Simulation summary

- Bi2Hg3S2Cl8 (space group C2/m): r2SCAN+rVV10 √⟨u²⟩ per Cartesian component for Bi at 0 K 0.038 Å, √⟨u²⟩ per Cartesian component for Hg at 0 K 0.043 Å, √⟨u²⟩ per Cartesian component for S at 0 K 0.052 Å, √⟨u²⟩ per Cartesian component for Cl at 0 K 0.065 Å
- CaF4V (space group No. 15): r2SCAN+U √⟨u²⟩ per Cartesian component for Ca at 0 K 0.047 Å, √⟨u²⟩ per Cartesian component for V at 0 K 0.043 Å, √⟨u²⟩ per Cartesian component for F at 0 K 0.063 Å
- K2Sn2O3 (space group I213): r2SCAN √⟨u²⟩ per Cartesian component for K at 0 K 0.061 Å, √⟨u²⟩ per Cartesian component for Sn at 0 K 0.038 Å, √⟨u²⟩ per Cartesian component for O at 0 K 0.072 Å
- Cr2GeNiO6 (space group No. 146): r2SCAN+U √⟨u²⟩ per Cartesian component for Ni at 0 K 0.038 Å, √⟨u²⟩ per Cartesian component for Cr at 0 K 0.035 Å, √⟨u²⟩ per Cartesian component for Ge at 0 K 0.032 Å, √⟨u²⟩ per Cartesian component for O at 0 K 0.049 Å